Within r²SCAN+rVV10, MnSeS in C2/m is found to have a magnetisation of 0.58 T and a spin polarisation at Fermi level of 96 %. Within r²SCAN+U, Ba2EuNpO6 in P-1, No. 2 is found to have a magnetisation of 0.032 T and a spin polarisation at Fermi level of -4 %. Within r²SCAN, FePd6Au2 in C2/m, No. 12 is found to have a magnetisation of 0.43 T and a spin polarisation at Fermi level of -51 %. Experimentally, EuRh3B2 (phase not stated) has a saturation moment per atom of 0.0933 μB (ground state). EuRh3B2 in P6/mmm was studied in r²SCAN, where its magnetisation equals 1.01 T and its spin polarisation at Fermi level equals 41 %.